Calculated properties

| compound | space group | case | method | remark | result |
|---|---|---|---|---|---|
| indium gallium zinc oxide | R3m | substitutional Co on the Ga site (Co_Ga), direction-averaged, ordered cell, neutral charge state, unpaired electrons: 2 | r²SCAN + T-matrix and Boltzmann transport | this method missed its lab check; leaves out scattering by the defect's spin or reorientation; the real, disordered material conducts heat much less well | critical defect density nc for a 10% loss of lattice thermal conductivity (LTC) at room temperature 6.9e+20 cm⁻³ |
| (111) face of palladium with one sulfur atom incorporated substitutionally in its first atomic layer | - | - | rev-vdW-DF2 | - | vertical offset of S above the highest atoms of the clean substrate -0.08 Å; deviation of the sulfur atom from the regular lattice position 0.75 Å; shortest d(S–Pd) 2.27 Å; QTAIM charge of S -0.19 e; largest atomic displacement in the host lattice 0.26 Å |
| gaseous Si2Me6⁺ | - | doublet, cation of: hexamethyldisilane | ωB97X-D3(BJ) | - | Hirshfeld charge of the silicon centre 0.43 e; q_Hirshfeld per Me ligand 0.02 e; Hirshfeld charge on the trimethylsilyl ligand 0.50 e; Hirshfeld spin population on the central Si atom 0.33; sum of Hirshfeld atomic spin populations within each CH3 ligand 0.06; Hirshfeld spin population on the trimethylsilyl ligand 0.50 |
| bare copper(111) | - | reaction Hacac → acac* + H* (by O-H scission; Hacac = acetylacetone (enol)), 0.88 nm² supercell, gas pressure 10 Pa | transition-state theory on rev-vdW-DF2//r²SCAN+rVV10 | this method missed its lab check on sticking probabilities | Arrhenius activation energy referenced to the adsorbed state at 250 °C 0.90 eV; base-10 logarithm of the unimolecular rate constant from the adsorbed state in s⁻¹ at 250 °C 4.0; log10 of the back-reaction rate constant in s⁻¹ at 250 °C 5.1; base-10 logarithm of the reactive sticking coefficient, 250 °C -8.1 |